Bi₃SbO₆ (space group Pc, No. 7) by DFT-PBEsol → avg. distance from Bi to its 5 NNs 2.329 Å, avg. distance from Sb to its 5 NNs 2.217 Å